Li3Cu2P2 (#115), element: Li by r2SCAN => average binding energy Eb of Li in the voids of the host lattice 0.86 eV/atom, V_avg for Li intercalation 0.86 V, ΔV/V0 on Li insertion 6.6 %, E_hull of the Li-filled phase (that phase excluded from the hull) 78 meV/atom